DFT results

Task: estimate the r²SCAN+SOC result for a neutral Sn vacancy (V_Sn) (site 2 of 3) in InNi2Sn (Pmm2) (supercell size: 24 atoms, reference: pure elements).
Answer: formation energy 2.53 eV

Task: estimate the DFT (r2SCAN) result for the (0001) surface of Ti2Pd2Sn (R-3m) (9.5 Å film).
Answer: density of states within about 0.2 eV of the Fermi level 0.538 states/eV per atom, spin polarisation near the Fermi level 31.19 % and largest spin moment on one atom 0.840 μB

Q: What does DFT (PBEsol) give for Co4MoPt (F-43m)?
A: The density of states within about 0.4 eV of the Fermi level is 1.478 states/eV per atom, the spin polarisation near the Fermi level is -43.90 % and the largest spin moment on one atom is 0.752 μB.

Q: What does DFT (r2SCAN) give for the (001) face of O4TaTi (P2/c) (d_slab = 10.0 Å)?
A: The electron affinity is 3.62 eV.

Task: estimate the PET-OMat-S (machine-learned potential) result for a neutral Y vacancy (V_Y) (11-fold site) in Bi2GaY6 (P-62m) (supercell size: 27 atoms, reference: pure elements).
Answer: formation energy 1.63 eV

Task: estimate the DFT (PBEsol) result for AlHf4P (P4/mcc).
Answer: lowest optical phonon at the zone centre (negative if imaginary) 90.52 cm⁻¹

Task: estimate the DFT (PBEsol) result for a Na-for-In substitution (Na_In) in InNi3 (P6_3/mmc) (1 out of 6).
Answer: substitution energy 2.62 eV

Q: What does r²SCAN+rVV10 give for manganese dicyanamide (P4_2/mnm) (remark: not the ground state)?
A: The formation energy is 0.15 eV/atom.

Q: What does TM give for the (100) face of As3B5Sb2 (C2) (d_slab = 7.8 Å)?
A: The calculated smallest direct gap is 0.431 eV.

Q: What does hybrid DFT (HSE06) give for As3Hg4K (P4/mmm) (remark: doubtful: it includes the strain energy of another functional's geometry)?
A: The formation energy is -0.02 eV/atom.

Q: What does DFT (r2SCAN) give for tetragonal WO3 (P4/ncc)?
A: The calculated widest gap near the Fermi level is 1.532 eV and the calculated gap between filled and empty levels is 1.532 eV.
As measured, WO3 (phase not stated) has a band gap of 2.8 eV (orthorhombic).

Q: What does DFT (PBEsol) give for an As-for-Ge substitution (As_Ge) in GaGeSb (P-3m1) (1 out of 8)?
A: The substitution energy is 0.40 eV.

Q: What does TM give for the (11-20) face of Cl6MgRbRh (P312) (d_slab = 6.2 Å) (remark: doubtful: it includes the strain energy of another functional's geometry)?
A: The surface energy is 0.37 J/m2.

Task: estimate the DFT (PBEsol) result for a two-dimensional structure of GeScTe3.
Answer: work function 5.33 eV

Task: estimate the DFT (r2SCAN) result for a neutral Pd vacancy (V_Pd) (next to 4 Fe and 8 Pd) in Fe2Pd7 (Fmmm) (in the iron-rich limit, using a cell of 27 atoms).
Answer: formation energy 1.08 eV

Q: What does DFT (PBEsol) give for an As-for-P substitution (As_P) in OP3S4Sc8 (R-3m) (1 out of 6)?
A: The substitution energy is 0.59 eV.

Q: What does DFT (PBEsol) give for Cu3Ni4 (I4/mmm)?
A: The density of states within about 0.4 eV of the Fermi level is 1.170 states/eV per atom, the spin polarisation near the Fermi level is -39.86 % and the largest spin moment on one atom is 0.438 μB.

Task: estimate the PET-OMAD-S (machine-learned potential) result for YScRhPt (P4mm).
Answer: shear modulus (Hill average) 38.97 GPa, Young's modulus (Hill average) 105.8 GPa, elastic constant C11 160.5 GPa, elastic constant C12 100.4 GPa, elastic constant C13 105.0 GPa and elastic constant C33 177.6 GPa

Task: estimate the MS0 result for a neutral B vacancy (V_B) in B2Ir3 (Fdd2) (in the iridium-rich limit, using a cell of 30 atoms) (remark: doubtful: it includes the strain energy of another functional's geometry).
Answer: formation energy 1.94 eV

Task: estimate the WC result for the (100) surface of Cs2AuH5 (I4mm) (12.4 Å film).
Answer: electron affinity 1.50 eV

Q: What does hybrid DFT (HSE06) give for AgAsNa2S4 (I-4)?
A: The calculated widest gap near the Fermi level is 2.253 eV and the calculated gap between filled and empty levels is 2.253 eV.

Task: estimate the PBE0 result for a neutral C vacancy (V_C) (next to 1 Si and 3 Ti) in C5Si3Ti2 (Imm2) (50 atoms per supercell).
Answer: calculated widest gap near the Fermi level 1.033 eV

Task: estimate the DFT (PBEsol) result for the (100) face of CoGaMo (I4mm) (d_slab = 11.0 Å).
Answer: density of states within about 0.2 eV of the Fermi level 0.853 states/eV per atom, spin polarisation near the Fermi level -5.44 % and largest spin moment on one atom 0.882 μB

Q: What does vdW-DF2 give for a Cu-for-Au substitution (Cu_Au) (6-fold site) in Au7In2Sb2Zn (Fmmm) (1 out of 14)?
A: The density of states within about 0.4 eV of the Fermi level is 0.376 states/eV per atom.

Q: What does r²SCAN+D3(BJ) give for Hf2Se8TiZr (P2/m)?
A: The volume is 24.5 Å³/atom.

Q: What does DFT (PBEsol) give for the (001) surface of Cr3Mn4 (I4/mmm) (9.7 Å film)?
A: The work function is 4.22 eV.

Task: estimate the hybrid DFT (HSE06) result for Ca substituting for Mg (site 1 of 3) in Mg5Zn2O7 (Immm) (20% Ca).
Answer: calculated widest gap near the Fermi level 4.589 eV and calculated gap between filled and empty levels 4.589 eV

Q: What does SCAN+rVV10 give for the (110) face of chalcopyrite CdSb2Sn (d_slab = 9.2 Å)?
A: The ionization potential is 4.72 eV.

Task: estimate the DFT (r2SCAN) result for a Cl-for-S substitution (Cl_S) (site 7 of 10) in S5Ta3 (P1) (1 out of 20).
Answer: lattice constant a 5.789 Å, lattice constant b 7.172 Å, lattice constant c 7.902 Å, mean distance from the doped site to its 3 nearest neighbours 2.529 Å and change in volume per atom 0.283 %

Task: estimate the HISS result for the (11-20) face of AuInSc (P-6m2) (d_slab = 9.3 Å).
Answer: calculated band gap 0.00 eV

Task: estimate the PET-MAD-S 1.6 (machine-learned potential) result for AlAs2GaIn6Sb6 (Cm).
Answer: formation energy -0.25 eV/atom

Q: What does hybrid DFT (HSE06) give for Ga7P2As5 (Cm)?
A: The calculated widest gap near the Fermi level is 1.655 eV and the calculated gap between filled and empty levels is 1.655 eV.